CrNaSe2 in R-3m, Mg at the Na position (MgNa), 1 in 7 | r2SCAN meta-GGA | net spin magnetic moment per cell: 22 Bohr magnetons | largest atomic spin magnetic moment: 3.294 Bohr magnetons